As measured, CaI2 (P-3m1) has a band gap of 6.0 eV. According to PBEsol+D3, CaI2 (space group R-3m) has a calculated widest band gap in the vicinity of the Fermi level of 3.466 eV and a calculated ε(lowest unoccupied) − ε(highest occupied) of 3.466 eV.
At the HSE12s level, the (100) facet of monoclinic Cr<sub>2</sub>Zr<sub>3</sub>N<sub>5</sub> (space group C2/m, no. 12) (8.8 Å thick film) shows a density of electronic states g(E) within roughly 0.2 eV on either side of the Fermi level of 0.100 states/eV per atom, a spin polarization around the Fermi energy of -46.60 % and a highest spin moment of any atom of 3.121 Bohr magnetons.
At the PBEsol+SOC level, TaMnRh6 (space group P4/mmm) shows a net spin moment of 0.37 μB per atom.
At the r2SCAN level, hexagonal CuZr<sub>6</sub>Sb<sub>2</sub> (space group P-62m, no. 189) shows a density of electronic states g(E) within roughly 0.4 eV on either side of the Fermi level of 0.758 states/eV per atom.